First-principles data

Calculations on a neutral Mo vacancy defect in MoTi3Si4 (Cmc21, No. 36) (32-atom cell) with MS-PBEl yield a density of states within about 0.4 eV of the Fermi energy of 0.469 states/eV per atom. Calculations on a neutral Cd vacancy defect (site 1 of 3) in Cd3LiCsO4 (Cm, No. 8) (27-atom cell, from the pure elements) with hybrid DFT (HSE06) (remark: doubtful: it includes the strain energy of another functional's geometry) yield an E_form of 5.00 eV.